DFT results

| formula | system | method | remark | average bond length of OH coordinated to 2 cations on the positively polarized surface [angstrom] | average Bader charge qB of OH bridging 2 cations on the positively polarised face [e] | average bond length of OH coordinated to 3 cations on the positively polarized surface [angstrom] | average Bader charge qB of OH bridging 3 cations on the positively polarised face [e] | mean bond distance of H2O with 1 neighboring cation at the surface with positive polarization charge [angstrom] | ⟨q_Bader⟩ for H2O coordinated by 1 cation on the positive polar face [e] |
|---|---|---|---|---|---|---|---|---|---|
| free-standing Hf0.5Zr0.5O2 slab (parent phase: polar orthorhombic Pca21, orientation: (111), cation layers: 5) | 4 H2O adsorbed per side and 1 H⁺ moved to the negative side from the positive side for every 45 Å², alternately stacked Hf and Zr planes, polar direction parallel to c | r2SCAN+rVV10 | not checked against measurements | 2.25 | -0.70 | 2.29 | -0.69 | 2.29 | 0.00 |